DFT results

transition state 1 in the aqueous-phase In–N scission of the InN model cluster InF2(H2O)-NHIn(OH)2(H2O) by HCl, 3 further explicit waters, etchant at 1 mol/L, its parts already together, a path on which the metal first binds the new group; at this point: In-Cl forms
functional: ωB97M-V/SMD//B3LYP-D4
Wiberg bond order (WBO) of the indium–nitrogen bond to the leaving group: 0.46
IAO partial charge of the central In: 1.52 e
net atomic charge of the leaving N from IAO population analysis: -1.00 e
Wiberg index for the partially formed In-Cl bond: 0.31